- V32N3(1 0 2) surface (P2/m): r2SCAN surface energy 2.70 J m-2
- SrNd2Ga2O7(0 0 1) surface (Cc): r2SCAN surface energy 1.30 J m-2
- GdAgHg7Cd3Te4Se8(1 1 0) surface (P1): r2SCAN+rVV10 surface energy 0.30 J m-2
- Sr2Ta2O7 (Cmcm), (010) surface: r2SCAN surface energy 0.55 J m-2
- Mg11Zn4VSe16(3 0 1) surface (I4/mmm): r2SCAN surface energy 0.50 J m-2
- TlAg7Bi8F32(0 0 1) surface (P4/mmm): r2SCAN surface energy 0.41 J m-2
- CoNi3P8 (R-3), (0001) surface, no spin: r2SCAN surface energy 1.38 J m-2
- PbCu15ZnGa8Al7Te32(2 0 1) surface (P-4): r2SCAN surface energy 0.40 J m-2
- InAlP2(0 1 0) surface (Pna2_1): r2SCAN surface energy 0.79 J m-2
- Ca2TiO4(0 0 1) surface (I4/mmm): r2SCAN+rVV10 surface energy 1.24 J m-2
- BaSr3Ag4(0 1 2) surface (Pm): r2SCAN surface energy 0.51 J m-2
- Nb2Se9(0 1 -1) surface (P-1): r2SCAN+rVV10 surface energy 0.16 J m-2